DFT results

When the three-step CpMo(CO)2(NO)–O2–H2 sequence for thermal ALD of Mo on Mo(321) (doses: 10 Pa for 2 s then 100 Pa for 10 s then 100 Pa for 10 s, with 5 s purges) is calculated with a mean-field microkinetic model on rev-vdW-DF2 (worse than guessing on published processes) (remark: this model missed its lab check; every site acts as a step edge in the model; the model has no sink for the precursor's carbon, so any that stays limits growth; saturation is unsure, as dense layers rebuild the surface; self-limited growth, with solid MoO2 favoured), the net Mo GPC at 200 °C is 0.33 atoms/nm².